First-principles data

monoclinic P21/c Hf0.5Zr0.5O2 with 3.12% cation-site Ca doping and 1.56% of O sites vacant for charge compensation, epitaxially strained to the (111) plane of the polar phase at +1% biaxial strain, in its own lowest-energy orientation, single Zr16Hf15CaO63 SQS | r2SCAN+rVV10 | ECN of O: 3.4 | average first-shell bond length of O: 2.124 Å
monoclinic P21/c Hf0.5Zr0.5O2 with 3.12% cation-site Ba doping and 1.56% of O sites vacant for charge compensation, fully relaxed Zr16Hf15BaO63 supercell, one special quasi-random structure | r2SCAN+rVV10 | ECN of O: 3.4 | average first-shell bond length of O: 2.134 Å
monoclinic (P21/c) ZrO2 with La on 6.25% of the cation sites and Nb on 6.25% of the cation sites, clamped to the polar phase's (001) plane at +2% biaxial strain, in its own lowest orientation, one quasi-random Zr28La2Nb2O64 cell | r2SCAN+rVV10 | ECN of O: 3.3 | average first-shell bond length of O: 2.141 Å
tetragonal (P42/nmc) Hf0.5Zr0.5O2 with La on 6.25% of the cation sites and compensating vacancies on 1.56% of the O sites, clamped to the polar phase's (111) plane at 0% biaxial strain, in its own lowest orientation, one quasi-random Hf15Zr15La2O63 cell | r2SCAN+rVV10 (remark: the tetragonal cell is distorted, and is tetragonal only on average) | ECN of O: 3.3 | average first-shell bond length of O: 2.151 Å
Si-substituted Hf0.5Zr0.5O2 in the antipolar orthorhombic Pbca structure (3.12% of cation sites) with uncompensated vacancies on 1.56% of the O sublattice, fully relaxed Zr16Hf15SiO63 supercell, one special quasi-random structure | r2SCAN+rVV10 | ECN of O: 3.3 | average first-shell bond length of O: 2.115 Å
P42/nmc tetragonal Hf0.5Zr0.5O2, Mg on 3.12% of cation sites, compensating O vacancies on 1.56% of O sites, epitaxially strained to the (111) plane of the polar phase at +1% biaxial strain, in its own lowest-energy orientation, single Zr16Hf15MgO63 SQS | r2SCAN+rVV10 (remark: the tetragonal cell is distorted, and is tetragonal only on average) | ECN of O: 3.3 | average first-shell bond length of O: 2.138 Å
P42/nmc tetragonal Hf0.5Zr0.5O2, Gd on 6.25% of cation sites, compensating O vacancies on 1.56% of O sites, epitaxially strained to the (001) plane of the polar phase at +1% biaxial strain, in its own lowest-energy orientation, single Hf15Zr15Gd2O63 SQS | r2SCAN+rVV10 (remark: the tetragonal cell is distorted, and is tetragonal only on average) | ECN of O: 3.2 | average first-shell bond length of O: 2.144 Å
Ga- and Ta-codoped o-HfO2 (Pca2₁), Ga at 12.5% and Ta at 12.5% of the cation sublattice, fully relaxed Hf24Ga4Ta4O64 supercell, one special quasi-random structure | r2SCAN+rVV10 | ECN of O: 3.2 | average first-shell bond length of O: 2.092 Å